compound; space group; system; method; IP [eV]
RbK5P2; P3m1; (11-20) surface plane, 14.1 Å film; r²SCAN+D3(BJ)-ATM; 2.16